crystal  symmetry  case  functional  remark  result
InGa3AlSb5  Cm  (010) surface, 6.6 Å film  r2SCAN+D3(BJ)  -  calculated band gap 0.35 eV
tetragonal magnesium yttrium telluride (MgY4Te5)  I4/m  (100) surface plane, slab thickness = 9.6 Å  mBEEF  -  workfunction 3.21 eV
CoZnSnO4  Imma  neutral Co interstitial, 28-atom cell  DFT (PBEsol)  -  electronic density of states near the Fermi level (within about 0.4 eV) 0.382 states/eV per atom; spin polarisation near the Fermi level -86.14 %; net spin magnetic moment per cell 13.36 μB; largest local magnetic moment (spin contribution) 2.373 μB
monoclinic magnesium tin selenide (MgSn4Se5)  C2/m  I-for-Se substitution (site 2 of 3), substitution level 1/15  DFT (r2SCAN)  doubtful: the cells may differ in a second way, such as a distortion that only some of them made, so their differences needn't come from the stated change  ΔE_sub 0.81 eV
Co6Cu  C2/m  Ru substituting for Co (next to 10 Co and 2 Cu), 1 in 30  DFT (r2SCAN)  -  electronic density of states near the Fermi level (within about 0.4 eV) 0.742 states/eV per atom; spin polarisation near the Fermi level -61.76 %; net spin magnetic moment per cell 55.05 μB; largest local magnetic moment (spin contribution) 1.964 μB
vanadium cadmium bromide (V2CdBr6)  -  neutral Br vacancy (next to 1 Cd and 2 V) in a sheet, calculated in a cell of 27 atoms  DFT (LDA)  not the ground state; doubtful  workfunction 5.14 eV
monoclinic Pd3AsSe  C2/m  (001) surface plane, slab thickness = 12.8 Å  DFT (LDA)  -  workfunction 5.17 eV
La2Cu3AuAs4  P-4m2  neutral As-on-Cu antisite (4-fold site), 40-atom cell, from the pure elements  PET-OMAD-S (machine-learned potential)  -  defect formation enthalpy ΔHf 1.43 eV
monoclinic Al3InGa4P6Sb2  Pm  -  DFT (r2SCAN)  -  In–neighbour distance averaged over the 4 closest atoms 2.535 angstrom; Al–neighbour distance averaged over the 4 closest atoms 2.406 angstrom
tetragonal Ta-Mo-Co compound Ta5Mo4Co  P4/mmm  (110) surface plane, slab thickness = 6.8 Å  DFT (r2SCAN)  -  workfunction 4.76 eV
PdNi5  P-6m2  (11-20) surface, 7.6 Å film  DFT (r2SCAN)  -  net magnetization 0.72 μB per atom
cubic manganese copper telluride (MnCu3Te4)  P-43m  -  DFT (r2SCAN)  -  electronic density of states near the Fermi level (within about 0.4 eV) 0.588 states/eV per atom; spin polarisation near the Fermi level 16.24 %; largest local magnetic moment (spin contribution) 3.684 μB